First-principles data

crystal	symmetry	theory	remark	electrical resistivity due to phonon scattering at 295 K, current along a [μΩ·cm]	ρc(295 K), phonon-limited [μΩ·cm]	average electrical resistivity over crystal directions at 295 K, phonon scattering only [μΩ·cm]
L10 PdZn	P4/mmm	r2SCAN+SOC + Boltzmann transport	the same calculation in r2SCAN missed its lab check	4.98	2.66	3.86